{"formula": "GaO6V12", "sg": "R-3", "xc": "GGA-PBEsol", "rigidity modulus [GPa]": 38, "modulus of elasticity [GPa]": 107}
{"formula": "Ac2OSn", "sg": "P4/nmm", "xc": "r2SCAN+rVV10", "B0 [GPa]": 64}
{"formula": "Al2N2Ti3V", "sg": "P3m1", "xc": "GGA-PBEsol", "magnetic moment per atom [μB/atom]": 0.00}
{"formula": "Ba2NNb5O11V3", "sg": "Amm2", "xc": "r²SCAN", "rigidity modulus [GPa]": 120, "modulus of elasticity [GPa]": 299}
{"formula": "CaFSi3", "sg": "P-3m1", "xc": "r²SCAN", "density [g/cm^3]": 2.52, "energy relative to competing phases [meV atom⁻¹]": 34, "atomization energy per atom [eV atom⁻¹]": 4.76}
{"formula": "BaRbSb", "sg": "P6_3/mmc", "case": "(10-10) surface", "xc": "r²SCAN", "surface energy γ [J m-2]": 0.36}
{"formula": "NaPd3Tl5", "sg": "P6/mmm", "xc": "r²SCAN", "rigidity modulus [GPa]": 7, "modulus of elasticity [GPa]": 21}
{"formula": "tungsten dinitride (WN2)", "sg": "P-6m2", "xc": "TASK", "calculated bandgap energy [eV]": 1.29}
{"formula": "NiOsTa", "sg": "Pnma", "xc": "r²SCAN", "density [g/cm^3]": 16.85, "energy relative to competing phases [meV atom⁻¹]": 108, "atomization energy per atom [eV atom⁻¹]": 7.18, "electronic DOS g(EF) [per eV per atom]": 0.70}
{"formula": "Al3Ca", "sg": "Pm-3m", "xc": "r²SCAN", "photon-energy span of the hyperbolic band [eV]": 0.00, "CIELAB chroma": 3, "L*": 91, "a*": -3, "color coordinate b*": -1, "smallest principal plasma frequency ħω_p [eV]": 6.19}
{"formula": "delafossite CuScO2", "sg": "R-3m", "case": "temperature: 300, grain: 20", "xc": "Boltzmann equation in r2SCAN+U", "orientation-averaged phonon thermal conductivity at room temperature from r²SCAN+U Boltzmann transport calculations [W/m·K]": 24.47, "lowest directional κL at room temperature (r2SCAN+U, phonon BTE) [W/m·K]": 20.50, "mean phonon Γ/ω at room temperature (r2SCAN+U BTE) [%]": 1.60, "coherence fraction κC/κL at room temperature (r2SCAN+U, BTE) [%]": 0.62, "mean phonon thermal conductivity κph at room temperature and 20 nm grain size calculated using r2SCAN with a Hubbard U correction [W/m·K]": 8.0}
{"formula": "AlLaO12Ti3Zn3", "sg": "R-3", "xc": "HSE", "enthalpy of formation [eV atom⁻¹]": -2.71}
{"formula": "FLaO2Zn", "sg": "Pnma", "case": "(120) surface", "xc": "r²SCAN", "surface energy γ [J m-2]": 0.76}
{"formula": "O11Sc2Si4", "sg": "P-1", "case": "temperature: 300", "xc": "self-consistent phonons (a learned potential corrected by r2SCAN, on DFT's structure as the potential relaxed it when warm)", "static ω_min in the supercell (SCPH, r2SCAN-corrected ML potential, T = 300 K) [cm⁻¹]": 47, "static-limit frequency of the lowest-lying mode that doubles the unit cell, from SCPH at room temperature with a machine-learned potential corrected to the r2SCAN level [cm⁻¹]": 49, "static frequency of the lowest-lying zone-centre optic mode at room temperature by SCPH with an interatomic potential corrected to the r2SCAN level [cm⁻¹]": 54, "static ω of the lowest optical phonon at Γ (if polar, T = 300 K, SCPH, r²SCAN-corrected ML potential) [cm⁻¹]": 54, "lattice anharmonicity σ for thermal plus zero-point displacements at room temperature by SCPH with an r2SCAN-corrected machine-learning force field": 0.19, "V(300 K) from SCPH with an ML potential corrected to r²SCAN [A^3/atom]": 11.56}
{"formula": "CuAu-ordered copper gallium disulfide", "case": "bands: hse06, direction: fastest, kelvin: 300, field: 100, length: 50, height: 0.83", "xc": "ensemble Monte Carlo (on r2SCAN's valleys corrected by HSE06, with an input set by hand)", "remark": "with an input chosen by hand", "mean electron velocity over the first 50 nm of travel (E = 100 kV/cm) [10⁷ cm/s]": 2.62, "longitudinal electron mobility (∥ E, Monte Carlo) [cm² V⁻¹ s⁻¹]": 880}
{"formula": "Cu(CO)(BF4)", "sg": "R3m", "xc": "r2SCAN+U+rVV10", "B0 [GPa]": 12}